DFT results

Ti2NbO2N3 (Cmcm)
functional: DFT (PBEsol)
high-frequency dielectric constant ε∞: 10.76
lowest optical phonon frequency at Γ: 116 cm-1
maximum zone-center phonon frequency with LO-TO splitting: 818 cm-1
static birefringence: 4.31
lowest polar phonon frequency: 157 cm-1

ordered Cs0.5Li0.5Cl (P4/nmm)
functional: r2SCAN meta-GGA
high-frequency dielectric constant ε∞: 2.54
lowest optical phonon frequency at Γ: 33 cm-1
maximum zone-center phonon frequency with LO-TO splitting: 409 cm-1
average polar-mode frequency ⟨ω⟩: 98 cm-1
ionic part of the dielectric constant (εs − ε∞): 4.9

MoTe (P63/m)
functional: r2SCAN+rVV10
charge-current spin polarization Pj (majority spin positive): 0.0 %
rms Fermi velocity: 1.29 10⁵ m/s
minimum plasma frequency over all directions: 0.79 eV
resistivity–mean free path product: 102.9 10⁻¹⁶ Ω m²
resistivity–mean free path product along the most favorable axis: 96.4 10⁻¹⁶ Ω m²
resistivity–mean free path product along the least favorable axis: 106.5 10⁻¹⁶ Ω m²

CsO4Re (I41/a)
functional: HSE06 hybrid DFT
theoretical lowest direct bandgap: 5.96 eV